First-principles data

a mean-field microkinetic model on rev-vdW-DF2 (worse than guessing on published processes) run on thermal Rh ALD (Rh(acac)(cod) + H2) on Rh(111), doses: 10 Pa for 2 s then 100 Pa for 10 s, with 5 s purges, acac: acetylacetonate, cod: 1,5-cyclooctadiene (remark: this model missed its lab check; the model has no sink for the precursor's carbon, so any that stays limits growth; no growth of Rh; that may be false, as this functional puts deposition too far uphill) finished: net areal density of Rh atoms added per cycle at 100 °C = 0.00 atoms/nm²